DFT results

formula, symmetry, system, functional, computed band gap [eV]
SrO4Cl2, Ccce, -, HSEsol, 4.24
NiRh, I41/amd, -, r²SCAN, 0.00
SrBaSO, I-4m2, -, LDA, 1.67
NbRu6Al5, Immm, "(001) surface, 6.4 Å film", r2SCAN+SOC, 0.00